First-principles data

Formula & Space group & System & Theory & Remark & Result \\
\hline
CrTiC & #160 & - & DFT-PBEsol & without LO-TO splitting & maximum zone-center phonon frequency (no LO-TO splitting) 719 cm-1 \\
PbZnYb & - & (10-10) thin film, about 8 Å thick, with Hg for the outermost Zn & DFT-PBEsol & doubtful & mean density of states in a window of roughly ±0.2 eV centred on EF 2.316 states/eV per atom \\
Mo2Ti2Se7Te & #6 & - & DFT (LDA) & - & mean density of states in a window of roughly ±0.4 eV centred on EF 0.613 states/eV per atom \\
(10-11)-oriented Co2Sb3 surface & #167 & 5.2 Å film & DFT (r2SCAN) & - & average nearest-neighbor distance 2.418 Å; film thickness measured between the outermost atomic centers 3.783 Å; minimum distance between any two atoms 2.187 Å \\
MnCoB2 & Pmc21 & (010) surface, 11.9 Å film & DFT (r2SCAN) & - & calculated band gap Eg 0.00 eV \\
ScRbS2 & #166 & - & DFT (LDA) & - & heat of formation -1.91 eV per atom \\
(11-20)-oriented NiMnF6 surface & #148 & 9.9 Å film & DFT (r2SCAN) & - & γ_surf 1.15 J/m^2 \\
In2AuNi2 & #127 & substitutional Zn on the In site (Zn_In), 1 in 12 & PET-MAD-S 1.6 (machine-learned potential) & - & substitution energy E_sub 0.30 eV \\
ScHfN & P3m1 & (11-20) surface, 8.0 Å film & HISS & doubtful: it includes the strain energy of another functional's geometry & γ_surf 1.94 J/m^2 \\
AuAgCoY8 & #8 & - & vdW-DF2 & - & calculated band gap Eg 0.00 eV \\
CaRuNiGa2 & I-4m2 & (100) surface, 8.3 Å film & MACE-MPA-0 (machine-learned potential) & - & γ_surf 1.19 J/m^2 \\
Cu2InBi2Se2O4 & I4/mmm & Sn substituting for Bi, 1 in 8 & r2SCAN+rVV10 & - & cell parameter a 3.793 Å; cell length c 24.50 Å; average of the 4 shortest interatomic distances from the doping site 2.131 Å; relative change in volume per atom -0.775 % \\
cubic Laves phase Ir2Sc & - & neutral Ir-on-Sc antisite (Ir_Sc), 24-atom cell, Ir-rich & TPSS & doubtful: it includes the strain energy of another functional's geometry & formation energy E_f 1.40 eV \\
Ni4PdPtFe6 & #99 & - & DFT (r2SCAN) & - & mean density of states in a window of roughly ±0.4 eV centred on EF 0.631 states/eV per atom; spin polarization near the Fermi level -54.98 %; largest local magnetic moment (spin contribution) 2.999 μ_B \\
CoPtSe4 & P2/m & sheet, 1 layer & rVV10 & - & heat of formation -0.13 eV per atom \\
Cr2GaRbO8 & #12 & substitutional Ca on the Rb site (Ca_Rb), 1 in 4 & r2SCAN+rVV10 & doubtful: it includes the strain energy of another functional's geometry & substitution energy E_sub -1.77 eV \\
(11-20)-oriented InZnF6 surface & #148 & 7.9 Å film & DFT (r2SCAN) & - & γ_surf 0.59 J/m^2 \\
BaSe2S & #113 & - & DFT-PBEsol & - & effective mass of electrons 0.40 m_e \\
In2Bi2Te3S3 & #6 & - & HSE06+D3(BJ) & - & heat of formation -0.42 eV per atom \\
Mg4Pd5Cu & P4/mmm & Au substituting for Pd (next to 4 Cu, 4 Mg and 6 Pd), 1 in 20 & DFT (r2SCAN) & - & substitution energy E_sub 0.22 eV \\
Sc6CN2 & C2/m & - & hybrid DFT (HSE06) & - & mean density of states in a window of roughly ±0.2 eV centred on EF 0.449 states/eV per atom \\
(11-20)-oriented SnY2C surface & #166 & 7.2 Å film & DFT-PBEsol & - & work function Φ 2.41 eV \\
(010)-oriented ScYLa2O6 surface & #14 & 11.8 Å film & DFT (r2SCAN) & - & E_vac − E_CBM 1.77 eV \\
Bi3Sn2Cd2Sb & #5 & - & PET-MAD-S 1.6 (machine-learned potential) & - & isotropic shear modulus μ (Hill approximation) 15.56 GPa; polycrystalline Young's modulus (Hill) 41.06 GPa; highest phonon frequency at q = 0 for the cell used in the calculation 169.0 cm-1; excess enthalpy over a mechanical mixture of I-42d CdSnBi2 and I-42d CdSnSb2 1.873 meV/atom; polycrystalline Poisson's ratio ν (Hill average) 0.320; vL (polycrystal) 2.952 km s⁻¹ \\
Ca2YAu3 & C2/m & - & r2SCAN+SOC & - & mean density of states in a window of roughly ±0.4 eV centred on EF 0.535 states/eV per atom \\
Os2USi2 & #69 & substitutional As on the Si site (As_Si), 1 in 16 & OFR2 & - & mean density of states in a window of roughly ±0.4 eV centred on EF 0.710 states/eV per atom; total spin moment per cell 0.006 μ_B; largest local magnetic moment (spin contribution) 1.910 μ_B \\
(100)-oriented Al5NiPtBa surface & #44 & 8.2 Å film & DFT-PBEsol & - & γ_surf 1.35 J/m^2 \\
BaSbAs & #11 & substitutional Sr on the Ba site (Sr_Ba), 1 in 8 & DFT (r2SCAN) & - & cell parameter a 4.664 Å; lattice parameter b 4.317 Å; cell length c 9.860 Å; average of the 10 shortest interatomic distances from the doping site 3.489 Å; relative change in volume per atom -1.333 % \\
Sn5Ge8C & #8 & neutral vacant Ge site (Va_Ge) (site 7 of 8), 42-atom cell, from the pure elements & PET-MAD-S 1.6 (machine-learned potential) & - & formation energy E_f 1.89 eV \\
(010)-oriented CsCNSe surface & #62 & 12.7 Å film & WC & doubtful: it includes the strain energy of another functional's geometry & γ_surf 0.10 J/m^2 \\
(10-10)-oriented Al3Co2RhHf3 surface & #189 & 11.9 Å film & DFT (LDA) & - & mean density of states in a window of roughly ±0.2 eV centred on EF 0.750 states/eV per atom \\
Hf9Se2S16 & #12 & close pair & rSCAN & - & calculated widest gap in the density of states around EF 1.341 eV; calculated electronic gap between occupied and empty levels 1.341 eV \\